Simulation summary

| Compound | Symmetry | System | Theory | Result |
|---|---|---|---|---|
| NiAuIn4 | P4/mmm | neutral nickel vacancy (V_Ni), 24-atom supercell | HISS | density of states within about 0.4 eV of the Fermi level 0.328 states/eV per atom |
| Ba3Pd7Ag2 | C2/m | indium replacing silver (In_Ag), 1-in-6 replacement | BLYP | density of states within about 0.4 eV of the Fermi level 0.306 states/eV per atom |
| Y3Ru2Ni | P4/mmm | neutral ruthenium-on-yttrium antisite defect (Ru_Y) (8-fold site), 24-atom supercell | HISS | density of states within about 0.4 eV of the Fermi level 0.414 states/eV per atom; spin polarisation near the Fermi level -13.26 %; net spin moment of the cell 4.596 μB; largest spin moment on one atom 2.085 μB |
| La2Pt2Ga3Ge3 | C2 | - | r2SCAN | density of states within about 0.4 eV of the Fermi level 0.280 states/eV per atom; energy of mixing from LaPtGa3 and LaPtGe3 in the I4mm structure -24.47 meV/atom |
| ZrPd9Sb2 | P4/mmm | neutral Zr-on-Sb antisite, 24-atom cell | HISS | density of states within about 0.4 eV of the Fermi level 0.292 states/eV per atom |
| Ag2In5 | I4/mmm | germanium replacing indium (Ge_In) (site 2 of 3), 1-in-25 replacement | LDA | density of states within about 0.4 eV of the Fermi level 0.388 states/eV per atom |
| YNiAl4 | P21/m | neutral Y vacancy, 24-atom cell | v2-sregTM | density of states within about 0.4 eV of the Fermi level 0.341 states/eV per atom |
| Ca3InO | Pm-3m | sodium replacing calcium (Na_Ca), with 8.33% sodium | TASK | density of states within about 0.4 eV of the Fermi level 0.418 states/eV per atom |
| ScAgZn2 | Fm-3m | neutral silver vacancy (V_Ag), 32-atom supercell | HSE06 | density of states within about 0.4 eV of the Fermi level 0.353 states/eV per atom |
| Sc4Ir7Ge6 | Im-3m | silicon replacing germanium (Si_Ge), 1-in-12 replacement | vdW-DF-cx | density of states within about 0.4 eV of the Fermi level 0.396 states/eV per atom |
| Pd6Al5 | Immm | - | r2SCAN | density of states within about 0.4 eV of the Fermi level 0.344 states/eV per atom |
| 2H-silver nickel oxide | P63/mmc | magnesium replacing silver (Mg_Ag), 1-in-8 replacement | PBEsol | density of states within about 0.4 eV of the Fermi level 0.516 states/eV per atom; spin polarisation near the Fermi level 55.83 %; net spin moment of the cell 7.449 μB; largest spin moment on one atom 0.712 μB |